When Ba2NiAuAs2 (barium nickel gold arsenide) (P-6m2) is calculated with PET-OMat-S (machine-learned potential), the second-order elastic constant C44 is 23.69 GPa, the isotropic Poisson ratio (VRH) is 0.308, the longitudinal wave speed c_L in a polycrystal is 3.590 km/s, the transverse elastic wave velocity in the polycrystal is 1.889 km/s and the Debye temperature from elastic wave velocities is 210.8 K.
When Sr2CdO3 (strontium cadmium oxide) (I4/mmm) is calculated with MACE-MPA-0 (machine-learned potential), the second-order elastic constant C44 is 54.30 GPa, the isotropic Poisson ratio (VRH) is 0.236, the longitudinal wave speed c_L in a polycrystal is 5.323 km/s, the transverse elastic wave velocity in the polycrystal is 3.128 km/s and the Debye temperature from elastic wave velocities is 407.3 K.
We ran SevenNet-l3i5 (machine-learned potential) on Co2AlGe2 (P-3m1) and found that its second-order elastic constant C44 is 30.54 GPa, its isotropic Poisson ratio (VRH) is 0.342, its longitudinal wave speed c_L in a polycrystal is 5.133 km/s, its transverse elastic wave velocity in the polycrystal is 2.516 km/s and its Debye temperature from elastic wave velocities is 350.8 K.
When the V-Pd-Ag compound VPd2Ag (P4/mmm) is calculated with PET-OMat-S (machine-learned potential), the second-order elastic constant C44 is 68.74 GPa, the isotropic Poisson ratio (VRH) is 0.331, the longitudinal wave speed c_L in a polycrystal is 4.468 km/s, the transverse elastic wave velocity in the polycrystal is 2.246 km/s and the Debye temperature from elastic wave velocities is 301.7 K.
We ran PET-MAD-S 1.6 (machine-learned potential) on the Ru-Cu-Ga compound RuCuGa2 (P4/mmm) and found that its second-order elastic constant C44 is 95.56 GPa, its isotropic Poisson ratio (VRH) is 0.358, its longitudinal wave speed c_L in a polycrystal is 4.789 km/s, its transverse elastic wave velocity in the polycrystal is 2.251 km/s and its Debye temperature from elastic wave velocities is 318.9 K.
We ran MACE-MPA-0 (machine-learned potential) on Ba4PSb (P4/mmm) and found that its second-order elastic constant C44 is 7.93 GPa, its isotropic Poisson ratio (VRH) is 0.344, its longitudinal wave speed c_L in a polycrystal is 3.106 km/s, its transverse elastic wave velocity in the polycrystal is 1.516 km/s and its Debye temperature from elastic wave velocities is 145.7 K.
When Ti2Sn3S7Se3 (P3m1) is calculated with rVV10, the second-order elastic constant C44 is 9.28 GPa and the isotropic Poisson ratio (VRH) is 0.268.
We ran MACE-MPA-0 (machine-learned potential) on HgZn4STe4 (I-4) and found that its second-order elastic constant C44 is 27.62 GPa, its isotropic Poisson ratio (VRH) is 0.306, its longitudinal wave speed c_L in a polycrystal is 3.481 km/s, its transverse elastic wave velocity in the polycrystal is 1.841 km/s and its Debye temperature from elastic wave velocities is 199.8 K.